DFT results

orthorhombic ZrIBr2 in No. 38, Zr_I (q = 0) defect, 32-atom supercell, referenced to the pure elements by rVV10 -> formation enthalpy 5.19 eV
monoclinic ScAgP2O7 in No. 5, V_P (q = 0) defect, 33-atom supercell, referenced to the pure elements by r²SCAN (remark: doubtful: it includes the strain energy of another functional's geometry) -> formation enthalpy 12.33 eV
monoclinic VAl2Cl8 in No. 15, neutral interstitial vanadium, 44-atom supercell, referenced to the pure elements by rVV10 (remark: doubtful: the pseudopotential, basis or grid may have caused an error) -> formation enthalpy 3.01 eV
tetragonal Y2O2Te in No. 139, V_Te (q = 0) defect, 25-atom supercell, referenced to the pure elements by rev-vdW-DF2 (remark: doubtful: it includes the strain energy of another functional's geometry) -> formation enthalpy 3.69 eV
tetragonal Sr2PdIn2Sn4 in No. 139, Pd_i (q = 0) defect, 36-atom supercell, referenced to the pure elements by r²SCAN -> formation enthalpy -0.04 eV
tetragonal TiPt12Sn3 in No. 123, Sn_Pt (q = 0) defect (site 2 of 5), 32-atom supercell, referenced to the pure elements by PET-OMat-S (machine-learned potential) -> formation enthalpy 1.91 eV
tetragonal ordered Rb0.5Na0.5MgBi in No. 99, V_Na (q = 0) defect, 24-atom supercell, referenced to the pure elements by mBEEF (remark: doubtful: it includes the strain energy of another functional's geometry) -> formation enthalpy 1.15 eV
tetragonal ordered Ge0.5Si2Sn0.5C2 in No. 82, Si_Sn (q = 0) defect, 40-atom supercell, referenced to the pure elements by HSE06 -> formation enthalpy -1.04 eV
TaSnPt2Se8 in Pm, neutral Ta interstitial, 24-atom cell, from the pure elements by HSE06+D3(BJ) (remark: doubtful: it includes the strain energy of another functional's geometry) -> formation enthalpy 0.21 eV
Hf2ZrSn2Se10 in P-1, neutral Zr-on-Hf antisite, 30-atom cell, from the pure elements by LDA (remark: doubtful: it includes the strain energy of another functional's geometry) -> formation enthalpy -0.08 eV
monoclinic ordered Cd0.8Zn0.2Te in No. 8, V_Cd (q = 0) defect (site 1 of 4), 30-atom supercell, referenced to the pure elements by r²SCAN (remark: doubtful) -> formation enthalpy 2.83 eV
trigonal Ac2NOCl in No. 156, V_N (q = 0) defect, 30-atom supercell, referenced to the pure elements by r²SCAN -> formation enthalpy 3.73 eV
rhombohedral Nb2GaC in No. 166, V_Nb (q = 0) defect, 28-atom supercell, referenced to the pure elements by PBEsol -> formation enthalpy 3.15 eV
tetragonal Fe5Al4Si in No. 123, Fe_Al (q = 0) defect (14-fold site), 40-atom supercell, referenced to the pure elements by PET-OMat-S (machine-learned potential) -> formation enthalpy 0.66 eV
CdGeTeO6 in P312, neutral O vacancy, 27-atom cell, from the pure elements by r²SCAN -> formation enthalpy 2.90 eV
α-Y2Si2O7, V_O (q = 0) defect (site 2 of 14), 44-atom supercell, referenced to the pure elements by mBEEF -> formation enthalpy 5.97 eV